DFT results

Formula, Symmetry, Case, Theory, Result
bronze-phase TiO2, -, "N at the O position (site 3 of 4), dopant: N, 3.12%", HSE06 hybrid DFT, calculated highest occupied to lowest unoccupied eigenvalue gap 2.258 eV; total spin magnetic moment of the cell 1 Bohr magnetons; maximum site-projected spin moment 0.599 Bohr magnetons
Bi2 Pb2 Te5, "P-3m1, no. 164", "Ga at the Pb position, dopant: Ga, 12.5%", rVV10, calculated highest occupied to lowest unoccupied eigenvalue gap 0.000 eV
TaNbP2, Cm, "Ti substituting for Ta (site 2 of 2), 25% Ti", GGA-PBEsol, calculated highest occupied to lowest unoccupied eigenvalue gap 0.000 eV
Ge7 Si4 Sn1, "P3m1, no. 156", "As at the Si position (site 4 of 4), 1 out of 12", GFN1-xTB (tight binding), calculated highest occupied to lowest unoccupied eigenvalue gap 0.000 eV
ZB InAs, -, -, HSE03, calculated highest occupied to lowest unoccupied eigenvalue gap 0.000 eV
vacancy-ordered double perovskite Rb2PtI6, -, "neutral interstitial O, 36 atoms per supercell", DFT-LDA, calculated highest occupied to lowest unoccupied eigenvalue gap 0.000 eV
Pb3 S2 Se1, "P-3m1, no. 164", "neutral S-on-Se antisite, 36 atoms per supercell", GGA-PBEsol, calculated highest occupied to lowest unoccupied eigenvalue gap 0.189 eV
Al1 As3 In2, "P3m1, no. 156", -, GGA-PBE, calculated highest occupied to lowest unoccupied eigenvalue gap 0.050 eV